First-principles data

Q: What does binary-encounter-Bethe (BEB) theory on Hartree-Fock orbitals with an ωB97M-V threshold give for gaseous La(tBu)Cl2 (name: (tert-butyl)dichlorolanthanum) (remark: not checked against measurements; Hartree-Fock's electronic state may differ from DFT's)?
A: The electron-impact ionization rate coefficient (Maxwellian electrons, kT = 2 eV) is 8.4e-16 m³/s, the electron-impact ionization rate coefficient (Maxwellian electrons, kT = 3 eV) is 5.7e-15 m³/s, the electron-impact ionization rate coefficient (Maxwellian electrons, kT = 5 eV) is 3.3e-14 m³/s and the electron-impact ionization rate coefficient (Maxwellian electrons, kT = 10 eV) is 1.6e-13 m³/s.

Task: estimate the r2SCAN ΔSCF on r2SCAN+rVV10 geometries result for a surface Ni atom (bonded to 6 Al and 4 Ni, and to P of the adsorbate; 0.1 Å above the adsorbate-free surface's top heavy atom) beside intact adsorbed PCl3 on bare NiAl(110) surface (surface coverage 1.08 nm⁻²) (remark: its lab check passed, but had no case like this; at best metastable, as a reacted form is lower).
Answer: core-level Ni 2p3/2 binding energy (from the Fermi level, calibrated to one measured line) 853.36 eV, core-level Ni 2p3/2 binding-energy shift (relative to the substrate's own line) 0.48 eV, initial-state part of the Ni 2p3/2 shift (relative to the substrate's own line) 0.58 eV and final-state (screening) part of the Ni 2p3/2 shift (relative to the substrate's own line) -0.10 eV

Task: estimate the r2SCAN on HSE06 geometries result for interstitial C next to interstitial N in diamond cubic Si in Fd-3m (charge 0, spin 1/2, about Cs symmetry, nucleus: Si with 4 Si at 2.33 to 2.36 Å, 5.14 Å from the atom with the most spin, mean of 2 alike) (remark: the isotropic part lacks core polarization).
Answer: isotropic ²⁹Si hyperfine coupling a -16.1 MHz and axial ²⁹Si hyperfine coupling b (A∥ = a + 2b) -1.89 MHz

Task: estimate the harmonic transition-state theory on optB88-vdW//rev-vdW-DF2 result for the reaction C2H2* → 2 CH* on Si-terminated tetragonal MoSi2(112) precovered with 7.3 Si per nm² (cell cross-section 1.24 nm^2) (remark: the same calculation in rev-vdW-DF2 missed its lab check on clean surfaces' barriers; the surface itself rearranges; the layer rearranges into a lower form than its reference; the barrier may be too high, as the path starts above the reactants' lowest state; counts from the reactant's rearranged layer; the top may be too high, as its layer is in a higher form than the reactant's; the search may have missed a lower arrangement of the layer).
Answer: log10 of the forward rate constant in s⁻¹ (200 °C) -7.2, log10 of the forward rate constant in s⁻¹ (300 °C) -3.7 and log10 of the forward rate constant in s⁻¹ (400 °C) -1.2

Q: What does r2SCAN-D4//ωB97X-D3(BJ) give for gaseous PH(CF3) (name: hydrido(trifluoromethyl)phosphorus) (remark: not checked against measurements)?
A: The vertical ionization energy is 10.50 eV, the adiabatic ionization energy (the cation is rearranged) is 8.34 eV, the vertical electron affinity is 1.75 eV, the adiabatic electron affinity is 1.94 eV and the anion vertical detachment energy is 2.05 eV.

Task: estimate the HSE06 result for C on Si's site next to interstitial H in beta-Si3N4 in P63/m (charge 0, spin 1/2, about Cs symmetry, nucleus: Si with 4 N at 1.72 to 1.77 Å, 2.79 Å from the atom with the most spin, mean of 2 alike) (remark: this charge is never the stable one; the isotropic part lacks core polarization).
Answer: isotropic ²⁹Si hyperfine coupling a -2.39 MHz and axial ²⁹Si hyperfine coupling b (A∥ = a + 2b) -1.11 MHz

Task: estimate the ωB97M-V//ωB97X-D3(BJ) result for the gas-phase dissociation MoSCl3⁺ → MoSCl2⁺ + Cl (remark: not checked against measurements).
Answer: dissociation energy at 0 K 3.73 eV

Q: What does HSE06 ΔSCF on r2SCAN+rVV10 geometries give for a surface Hf atom (bonded to 6 O, and to N of the adsorbate; 1.8 Å below the adsorbate-free surface's top heavy atom) beside the adsorbed product of the step O-Hf(NMe2)3* → O-HfH(NMe2)2* + MeN=CH2 (earlier: Hf(NMe2)4 binds at O-H and loses NMe2 as HNMe2) on hydroxylated m-HfO<sub>2</sub>(-111) with terminal and bridging OH coverages of 2.3 and 2.3 nm⁻² (surface coverage 0.76 nm⁻²) (remark: its lab check passed, but had no case like this; the product may have lower forms; less sure for a transition metal in a compound)?
A: The core-level Hf 4f7/2 binding-energy shift (relative to the substrate's own line) is 0.03 eV.

Task: estimate the rev-vdW-DF2 + harmonic transition-state theory result for outdiffusion of atomic nitrogen at the nickel/silicon-terminated NiSi(111) surface (axes b < a < c, the most weakly bound atom of an adsorbed layer of 10.4 N atoms/nm² (8 per cell), with the others left on the surface, from its most stable site 2.15 to 4.3 Å deep to that up to 2.15 Å deep) (remark: not checked against measurements; a whole plane shifted sideways, so it may depend on the slab's size).
Answer: log10 of the rate constant in s⁻¹ (200 °C) 4.2, log10 of the rate constant in s⁻¹ (300 °C) 5.7 and log10 of the rate constant in s⁻¹ (400 °C) 6.8

Q: What does r2SCAN+rVV10 give for a full inhibitor layer of CF3C2H4SH (bound by CF3C2H4SH → C3H4SF3* + ½ H2) on bare Mo(110) (1.54 nm² cell, 5.9 molecules per nm²) (remark: this method missed its lab check on layers' densities and losses; its electronic state is in doubt)?
A: The mean reaction energy per molecule is -2.59 eV and the reaction energy of putting back the most weakly held molecule is -2.22 eV.

Q: What does RPBE + defect scattering theory give for F substituting for Ru in an off-center position in Ru$_2$Al$_3$ in I4/mmm (remark: not checked against measurements)?
A: The residual resistivity in the dilute limit (averaged over directions) is 37.7 μΩ cm per at.%.

Task: estimate the r2SCAN+rVV10 result for the band of the symmetric Mo-Cl stretch of Cl bonded to Mo (one mode per cell) at the reacting site before the step O-MoCl4* + H2O + H2O → O-MoCl3(OH)* + HCl + H2O (earlier: MoCl5 binds at O-H and loses Cl as HCl) on SiO<sub>2</sub>(101) (α-cristobalite, 4.9 single silanols/nm²) (supercell cross-section 1.6 nm²) (remark: not checked against measurements).
Answer: infrared intensity (per cell, field normal to the surface) 20 km/mol

Task: estimate the r²SCAN result for hydrogen trapped by the aluminum vacancy in PtAl<sub>2</sub> (platinum dialuminide) in Fm-3m, #225 (H coordinated by 1 Pt and 1 Al, vacancy formation energy included, H referenced to H<sub>2</sub> gas and removed Al to elemental Al) (remark: not checked against measurements).
Answer: solution energy (without zero-point energy) 2.49 eV and solution energy (with zero-point energy) 2.51 eV

Q: What does r²SCAN give for the point defect Ga<sub>i</sub> in GaN (gallium nitride) (net charge +1 e) (remark: such values missed their lab check)?
A: The initial-state N 1s binding-energy shift from the perfect crystal (one atom 1.9 Å from the defect's centre) is -0.06 eV, the initial-state N 1s binding-energy shift from the perfect crystal (mean over 2 atoms 2.1 Å from the defect's centre) is 1.06 eV, the initial-state N 1s binding-energy shift from the perfect crystal (mean over 2 atoms 2.8 Å from the defect's centre) is 0.05 eV, the initial-state N 1s binding-energy shift from the perfect crystal (one atom 3.1 Å from the defect's centre) is 0.49 eV, the initial-state N 1s binding-energy shift from the perfect crystal (one atom 3.5 Å from the defect's centre) is 0.58 eV and the initial-state N 1s binding-energy shift from the perfect crystal (one atom 3.6 Å from the defect's centre) is 0.58 eV.

Q: What does rev-vdW-DF2//r2SCAN+rVV10 give for the reaction RuO4 → RuO3* + O* at a full inhibitor layer of trichloro(propyl)silane (bound by Si(nPr)Cl3 → SiC3H7Cl* + 2 Cl*; 1.3 per nm²), less one molecule per cell, on bare Ru(0001) surface (simulation cell cross-section 1.57 nm²) (remark: not checked against measurements; its electronic state is in doubt)?
A: The reaction energy (from the separated reactants to the adsorbed products) is -4.75 eV.

Task: estimate the ωB97M-V/SMD//B3LYP-D4 result for the intermediate in the aqueous cleavage of the Si-Si bond of Si(OH)3-SiH3 (a cluster model of silicon) by acid hydrolysis with H3O⁺ (3 further explicit waters, etchant at 1 mol/L, associative path; at this point: adduct).
Answer: Si-Si Wiberg bond order (bond to the leaving group) 0.90, intrinsic atomic orbital charge on the central Si 1.50 e and intrinsic atomic orbital charge on the leaving Si 0.31 e

Q: What does PBE0-D3(BJ) give for the gas-phase reaction SiH3(OH) → SiH3 + OH?
A: The Si-O distance to the leaving ligand in the reactant is 1.649 Å, the total Wiberg-Mayer bond order to the leaving ligand is 0.80, the relaxed force constant of the bond that breaks is 463 N/m, the Bader charge on the leaving ligand in the reactant is -0.82 e and the electronic dissociation energy to unrelaxed fragments is 507 kJ/mol.

Task: estimate the r2SCAN-D4//PBE0-D3(BJ) result for the gas-phase reaction RhF4 → RhF3 + F (remark: not checked against measurements).
Answer: reaction enthalpy at 298 K 327.8 kJ/mol

Q: What does LAK give for F on O's site in a stack of monoclinic HfO2(001) between Ti3AlC(001) electrodes (8.6 Å from the electrode's outer plane at interface 1, in the monoclinic HfO2, at a site bonded to 3 Hf, 7.5×10¹³ per cm²) (remark: one site in one model; far spins add noise; not checked against measurements)?
A: The formation energy at the electrode's Fermi level (against F2 molecules and O2 molecules) is 0.89 eV.

Q: What does r2SCAN + Boltzmann transport with a constant mean free path give for La<sub>2</sub>InSi<sub>2</sub> (lanthanum indium silicide) in Pbam, #55 (structure optimized with r2SCAN, axes chosen so that b > a > c) (remark: this method missed its lab check; a component's sign depends on the scattering that is assumed; so anisotropic that a polycrystal's value can lie far from the mean)?
A: The ordinary weak-field Hall coefficient at 295 K (negative if electron-like) (field along a) is 2.81 ×10⁻¹⁰ m³/C, the ordinary weak-field Hall coefficient at 295 K (negative if electron-like) (field along b) is 3.40 ×10⁻¹⁰ m³/C, the ordinary weak-field Hall coefficient at 295 K (negative if electron-like) (field along c) is 30.1 ×10⁻¹⁰ m³/C and the ordinary weak-field Hall coefficient at 295 K (negative if electron-like) (averaged over directions) is 12.1 ×10⁻¹⁰ m³/C.

Task: estimate the rev-vdW-DF2 result for H out-diffusion at the Pt(111) surface (14.8 hydrogen adatoms per square nanometer (7 per cell), all left on the surface but the most weakly bound, which reaches its best buried site no deeper than 2.15 Å from its best site 2.15 to 4.3 Å down) (remark: not checked against measurements).
Answer: overall barrier (without zero-point energy) 0.07 eV, zero-point correction to the barrier -0.01 eV and rate prefactor (300 °C) 9.5e+12 s⁻¹

Q: What does r2SCAN with HSE06 band edges give for the point defect Ni<sub>Zr</sub> in tetragonal zirconia (remark: a further charge may be stable; this method missed its lab check)?
A: The highest stable charge is 6 e and the lowest stable charge is -4 e.

Q: What does ωB97M(2)//PBE0-D3(BJ) give for gaseous TiF?
A: The energy of the broken-symmetry doublet relative to the quartet is 31.3 kJ/mol.

Task: estimate the HSE06 ΔSCF on r2SCAN geometries result for an In atom (with a share of the trapped electrons; neighbours O at 2.12, 2.20, 2.27, 2.31 and 2.48 Å; nearest metal In at 2.91 Å; 4.33 Å from the defect) at interstitial H (charge -1; as a hydroxyl; nearest metals Zn at 2.1 Å, Zn at 2.3 Å, Ga at 2.3 Å, In at 2.7 Å and In at 3.0 Å) in amorphous In-Ga-Zn oxide (In:Ga:Zn = 2:1:1) (remark: not checked against measurements; a learned potential made the glass; it may ionize in a larger cell; metals trap two of the electrons, and in HSE06 such forms are almost never as stable as charge +1; without the cell's charged background, about 0.2 eV higher per unit of positive charge).
Answer: core-level In 3d binding-energy shift (relative to its element's mean in the defect-free film) -1.13 eV